crystal	symmetry	system	method	remark	result	experiment
TiNbMoAl	P4mm	-	r2SCAN+D3(BJ)-ATM+SOC	-	density of states within about 0.2 eV of the Fermi level 0.464 states/eV per atom; mean Fermi velocity 2.974 10⁵ m/s	-
HCoOCl	P63mc	(11-20) slab, 6.6 Å film	PBEsol	-	surface energy 0.18 J/m2	-
PrAgPb	P63mc	(10-10) slab, 8.4 Å film	PET-OMat-S (machine-learned potential)	not the ground state	surface energy 0.95 J/m2	-
BiSb3Te6	-	(010) thin film, about 8 Å thick (on the ordered crystal's own axes), with S for the outermost Te	HSE06	-	ionization energy 5.25 eV	-
Ge2AlTaO6	R3	2D slab, 2 layers	r2SCAN+rVV10	doubtful	electron affinity 3.06 eV	-
Pb2GeBr6	P-31m	-	LDA	-	hole mass (harmonic mean over directions) 0.722 m_e	-
Mn6Ge2P	P-62m	(10-10) slab, 16.4 Å film	PBEsol	-	net moment 1.22 μB/atom	-
3R-copper indium oxide	-	-	PBEsol	-	elastic constant C44 17.99 GPa; Poisson's ratio (Hill average) 0.374; longitudinal speed of sound in a polycrystal 5.362 km/s; transverse speed of sound in a polycrystal 2.405 km/s; elastic Debye temperature 338.1 K	-
MgVO3	Cmcm	Ni at the vanadium position (Ni_{V}), 1 in 6	PBEsol	doubtful: the moment doesn't fit the electron count, so bands are partly filled on this k-mesh	net spin moment of the cell 6.044 μB; largest spin moment on one atom 1.612 μB	-
yttrium orthoniobate (YNbO4)	P2/c	-	PBEsol	-	lowest optical phonon at the zone centre (negative if imaginary) 143.5 cm⁻¹; mean electronic relative permittivity 4.987; long-wavelength refractive index (mean over directions) 2.233	-
Y4InSe3	I4/mmm	(100) surface, 5.8 Å film	r2SCAN	-	surface energy 0.64 J/m2	-
In3GaAl3N7	R3m	-	r2SCAN	-	theoretical widest gap near the Fermi level 0.879 eV; theoretical gap between filled and empty levels 0.879 eV	-
Ba2SrPd4Bi3	C222	Pb at the Bi position (Pb_{Bi}) (5-fold site), 1 in 9	rev-vdW-DF2	-	density of states within about 0.4 eV of the Fermi level 0.499 states/eV per atom	-
La3CrAlS7	P63	neutral missing S atom (v_{S}) (site 3 of 3), 24-atom cell	r2SCAN+rVV10	-	theoretical widest gap near the Fermi level 0.376 eV; theoretical gap between filled and empty levels 0.376 eV	-
Cd2Zn3STe4	R3m	-	Stillinger-Weber (force field)	-	elastic constant C44 21.12 GPa; Poisson's ratio (Hill average) 0.321; longitudinal speed of sound in a polycrystal 3.784 km/s; transverse speed of sound in a polycrystal 1.942 km/s; elastic Debye temperature 212.2 K	-
Fe2Al	P-3m1	-	PBEsol	-	energy of formation -0.24 eV/atom	-
MgY2F8	C2/m	(110) slab, 11.0 Å film	r2SCAN	-	ionization energy 7.83 eV	-
ZnInAsSe	R3m	(11-20) surface, 16.7 Å film	r2SCAN+SOC	doubtful: it includes the strain energy of another functional's geometry	surface energy 0.45 J/m2	-
TiPt3Se8	P-3m1	neutral Ti on the Pt site (Ti_{Pt}) (site 1 of 2), 36-atom cell	r2SCAN	doubtful: the average over energy may be far from the value at the Fermi level itself, and can even change the other way	density of states within about 0.4 eV of the Fermi level 0.297 states/eV per atom	-
WCo2Pt	Cmcm	-	r2SCAN	-	reflectance at 589 nm 63.42 %; refractive index at 589 nm 5.314; extinction coefficient at 589 nm 4.271; refractive index at 193 nm 1.288; extinction coefficient at 193 nm 2.393	-
Sc2Se	-	(100) thin film, about 7 Å thick	HSEsol	doubtful: this k-mesh is coarse for a metal	work function 3.51 eV	-
elpasolite-type K2LiFeF6	-	O at the F position (O_{F}), 1 in 24	r2SCAN	-	net spin moment of the cell 19 μB; largest spin moment on one atom 4.159 μB	-
MgAl2B6	-	(10-10) thin film, about 14 Å thick ({11-20} on the underlying hexagonal axes), with In for the outermost Al	SG4	-	density of states within about 0.2 eV of the Fermi level 0.169 states/eV per atom	-
rubidium hexachlorozirconate (Rb2ZrCl6)	I4/m	-	PBEsol	-	density 3.037 g/cm³; lattice constant a 7.144 Å; mean distance from Rb to its 8 nearest neighbours 3.520 Å	Rb2ZrCl6 (Fm-3m): density 2.94 g/cm³ (298 K)
InGaSSe	Cm	-	r2SCAN+D4	-	hole mass (harmonic mean over directions) 0.335 m_e	-
HfSn2GeO8	Cmmm	(100) slab, 9.9 Å film	r2SCAN	-	surface energy 1.27 J/m2	-
Ni6ZnGa8	R-3	(10-11) slab, 11.1 Å film	N12	doubtful: it includes the strain energy of another functional's geometry	surface energy 1.68 J/m2	-
Nb2IrSi2	C2/m	Bi substituting for Si (next to 1 Ir, 7 Nb and 1 Si), 1 in 12	vdW-DF-C09	-	density of states within about 0.4 eV of the Fermi level 0.507 states/eV per atom	-
CaZr3N4	P63/mmc	neutral missing N atom (v_{N}) (next to 6 Zr), 48-atom cell, from the pure elements	HSE06	doubtful: it includes the strain energy of another functional's geometry	defect formation energy 3.37 eV	-
MoAl5	R-3c	Ag at the Mo position (Ag_{Mo}), 12.5% Ag	r2SCAN+D3(BJ)	-	density of states within about 0.4 eV of the Fermi level 0.291 states/eV per atom	-
Hf8Ga2C3N3	P-3m1	neutral C interstitial, 48-atom cell, from the pure elements	SevenNet-l3i5 (machine-learned potential)	-	defect formation energy 0.62 eV	-
W3MoSe7Te	Pm	-	HISS+SOC	-	theoretical widest gap near the Fermi level 1.327 eV; theoretical gap between filled and empty levels 1.327 eV	-